Computed values

## 1T-TaSe2 [P-3m1]
DFT-LDA results
remark: doubtful: it includes the strain energy of another functional's geometry
E − E_2H: 10.28 meV atom⁻¹

## TaS2 [R-3m, #166]
LDA (VWN) results
remark: doubtful: it includes the strain energy of another functional's geometry
E − E_2H: 34.76 meV atom⁻¹